## a-InGaZnO (In:Ga:Zn = 5:1:3), Ga atom (with a share of the trapped electrons; neighbours O at 1.87, 1.87 and 1.98 Å; nearest metal In at 2.71 Å; 2.09 Å from the defect) at an O vacancy holding one H (charge -1; as H on metal; the missing O was bonded to 1 Ga and 2 Zn; nearest metals Zn at 2.0 Å, Zn at 2.0 Å, Ga at 2.1 Å, In at 2.6 Å and Ga at 3.3 Å)
HSE06 on r²SCAN geometries results
remark: such values missed their lab check; a learned potential made the glass; metals trap two of the electrons, and in HSE06 such forms are almost never as stable as charge +1; the sign means little, as η is near 1
quadrupole interaction constant C_Q of the ⁷¹Ga nucleus: 15.1 MHz
EFG asymmetry parameter η: 0.94

## alpha-quartz SiO2 [P3221], S on O's site next to interstitial Na, charge -1, atom: Na with 7 O at 2.29 to 2.96 Å, 1 S at 2.54 Å and 2 Si at 2.94 to 2.96 Å, part of the defect
PBEsol ΔSCF on r²SCAN geometries results
remark: such values missed their lab check, which had only other elements
Na 1s binding energy minus that of interstitial sodium in charge state +1: -2.18 eV

## monoclinic HfO2 [P2_1/c, #14], N_O–Sr_Hf pair, charge +3, at a 3-fold site of O, C1 symmetry, atom: the defect's N, with 2 O, 2 Hf and 1 Sr as neighbours
r2SCAN meta-GGA results
Einstein wavenumber ν̃_E in the stiffest direction with the remaining atoms held fixed: 1062 cm-1
Einstein wavenumber along the intermediate principal axis (all other atoms fixed): 930 cm-1
single-atom vibrational frequency in the softest direction with all other atoms frozen: 431 cm-1

## SnHCl3···Al(CH3)2Cl product complex formed by gas-phase ligand exchange between SnCl4 and AlH(CH3)2, calculated as a singlet
PW6B95-D3(BJ)//ωB97X-D3(BJ) results
remark: not checked against measurements
H_rel (298 K, separated reactants as zero): -150.7 kJ/mol

## 4H-SiC, Co_i center, 4H structure, spin-1/2 center with net charge 0 and roughly Cs symmetry
HSE06 hybrid DFT results
remark: this charge is never the stable one
total carbon spin population: 0.14 electrons
total cobalt spin population: 0.87 electrons
total silicon spin population: -0.01 electrons

## interstitial O segregated to the RuAl(110)/TiN(111) interface with Ti termination of the TiN, 1 solute per 1.64 nm², 13:21 surface unit cell match, twist angle 11.3°, TiN strain 1.7% and -1.2%
GGA-PBEsol results
remark: the same calculation in r2SCAN missed its lab check; an idealized interface, with no sites tried inside the TiN; the conductor would break within itself first
Δ(2γ_int) per solute atom in the Rice-Wang model, solute on the TiN fracture surface (negative = embrittling): -2.37 eV

## WCl6 adsorbed on Si0.5Ge0.5(100)-(2×1), with one H on each dimer atom, coverage 0.82 per nm², intact
HSE06-D3//r²SCAN+rVV10 results
remark: not checked against measurements; the gap nearly closes, so it's sensitive to the cell and method; one random arrangement of the alloy
binding energy to the surface (negative if bound): -0.82 eV

## gaseous In(NHMe)⁺, doublet, cation of: (methylamido)indium
ωB97X-D3(BJ) results
E_ZPE: 1.387 eV
lowest normal-mode frequency (harmonic): 108 cm-1
maximum harmonic vibrational wavenumber: 3476 cm-1

## gas-phase reaction Ru(dmbd)(CO)2 + Si(NH2)4 → RuH(NHSi(NH2)3)(dmbd)(CO)2, second reactant: a molecular model of an amino group; surface modeled: silicon nitride; dmbd: 2,3-dimethylbutadiene
PW6B95-D3(BJ)//ωB97X-D3(BJ) results
remark: not checked against measurements; the pair has a much lower bound form, so the molecule may stay on the site instead; the new group bends back onto the metal, which a surface may not allow; the path may end in a higher isomer of the product
298 K reaction enthalpy: 9.5 kJ/mol

## amorphous Si2N2O with surface coverages of 1.7 nm⁻² for NH2, 3.4 nm⁻² for OH and 3.4 nm⁻² for NH, reaction O-H* + HfCl4 → O-HfCl3* + HCl, in-plane cell area 1.18 nm², pressure of the gas 10 Pa
transition-state theory on optB88-vdW//r²SCAN+rVV10 results
remark: r2SCAN+rVV10 missed its lab check on sticking probabilities; includes a surface proton's move; its edge-sharing tetrahedra may be unusually reactive; one patch of a glass that a learned potential made; the saddle may be that of another motion; the slab has a lower form
activation energy for reaction out of the adsorbed state from the Arrhenius equation at 250 °C: 0.87 eV
log10 of the rate constant from the adsorbed state in s⁻¹ at 250 °C: 4.1

## amorphous In-Ga-O with In:Ga = 2:1, O atom (bonded to 4 In; to 3 In without the defect; 3.80 Å from the defect) at an O vacancy holding one H (charge -1; as H on metal; the missing O was bonded to 3 In and 1 Ga; nearest metals In at 1.7 Å, Ga at 2.2 Å, In at 2.2 Å, Ga at 2.5 Å and Ga at 3.5 Å)
HSE06 on r²SCAN geometries results
remark: such values missed their lab check; a learned potential made the glass; metals trap two of the electrons, and in HSE06 such forms are almost never as stable as charge +1
C_Q (e²qQ/h) of ¹⁷O: 3.29 MHz

## one W adatom on freestanding monolayer h-BN with a single V_B, in-plane lattice expanded by 4% biaxially
RPBE on r²SCAN+rVV10 geometries results
remark: the same calculation in r2SCAN+rVV10 missed its lab check
binding energy at the global-minimum site with respect to the free atom, positive if bound: 9.89 eV
energy of the transition state for crossing the sheet, with the free atom as zero: -9.09 eV
relative energy of the deepest site (zero: adatom on pristine sheet): -9.95 eV
E_TS for penetration vs. adatom on the pristine sheet: -9.15 eV